Computed values

| compound | symmetry | case | measured | theory | remark | valence band maximum below the vacuum level [eV] |
|---|---|---|---|---|---|---|
| SnSSe | P63mc, hexagonal | nanosheet, 1 layer thick | - | LAK | doubtful | 6.79 |
| Te2SeO7 | Pmn21, orthorhombic | nanosheet, 1 layer thick | - | r2SCAN+D3(BJ) | - | 8.50 |
| FrZnBi | P-6m2, hexagonal | (11-20)-oriented surface, 4.7 Å thick film | - | optPBE-vdW | - | 3.29 |
| In4AlP2Sb3 | Imm2 | (010) surface, 6.6 Å film | - | HSE06 | - | 4.83 |
| ordered CdS0.2Se0.8 | I-4m2, tetragonal | (100)-oriented surface, 8.5 Å thick film | - | PBEsol | - | 5.73 |
| AgInSe2 | Pna21, orthorhombic | (100)-oriented surface, 11.0 Å thick film | - | r2SCAN+rVV10 | - | 5.80 |
| alpha-Rb2Te | Pnma | (010) surface, 5.5 Å film | Rb2Te (phase not stated): ionisation energy = 3.7 eV (photoemission threshold) | r2SCAN+D3(BJ)-ATM | - | 2.86 |
| SrGaAlSe4 | P4/nbm, tetragonal | (101)-oriented surface, 9.6 Å thick film | - | PBEsol | - | 5.70 |
| La2NiTiO6 | R-3, rhombohedral | (11-20)-oriented surface, 8.3 Å thick film | - | r²SCAN | not the ground state | 5.22 |
| CdHg2Se3 | Cc, monoclinic | (010)-oriented surface, 6.5 Å thick film | - | PBEsol | - | 5.31 |
| K2MnI5 | I4mm, tetragonal | (100)-oriented surface, 12.5 Å thick film | - | r²SCAN | - | 6.14 |
| ordered Hf0.6Ti0.4Se2 | C2/m, monoclinic | nanosheet, number of layers: 2 | - | HSE06+D3 | - | 5.77 |
| ThOPo | P4/nmm, tetragonal | nanosheet, 1 layer thick | - | LDA | - | 5.30 |
| ordered Mg0.4Zn0.6S | I-4m2, tetragonal | (100)-oriented surface, 3.9 Å thick film | - | HISS | - | 7.47 |
| BeZnTe2 | I-42d, tetragonal | (110)-oriented surface, 10.3 Å thick film | - | WC | - | 5.26 |
| Sr2SbBr | R-3m, rhombohedral | (11-20)-oriented surface, 11.9 Å thick film | - | r²SCAN | - | 3.74 |
| Ag2ZrCl6 | R-3, rhombohedral | (10-11)-oriented surface, 10.9 Å thick film | - | r²SCAN | - | 7.06 |
| ordered HgSe0.4Te0.6 | I-4m2, tetragonal | (100)-oriented surface, 6.8 Å thick film | - | HSE06 | - | 5.41 |
| Na4InBr5 | I4/m | (100) surface, 19.2 Å film | - | sX-LDA | - | 4.80 |
| CsYbI3 | Pnma, orthorhombic | (001)-oriented surface, 16.6 Å thick film | - | PBEsol | doubtful | 3.61 |
| BaAlSnH | P3m1 | (11-20) surface, 11.4 Å film | - | r2SCAN+rVV10 | - | 3.94 |
| CdHg4Se3Te2 | Imm2, orthorhombic | (100)-oriented surface, 8.9 Å thick film | - | HSE06 | - | 5.66 |
| SrCaSi | F-43m, cubic | (110)-oriented surface, 5.2 Å thick film | - | r²SCAN | - | 2.87 |
| Sr3AsSb | Pmmn | (100) surface, 9.5 Å film | - | mBEEF | - | 3.28 |